Computed values

compound, system, theory, remark, pair binding energy (positive if bound) for C_O^•••• + Ta_Hf^• → (C_O–Ta_Hf)^••••• [eV]
monoclinic HfO2, C_O–Ta_Hf complex, PBE0, the host may rearrange around C_O–Ta_Hf(+5); C_O–Ta_Hf(+5) may not be converged, -0.86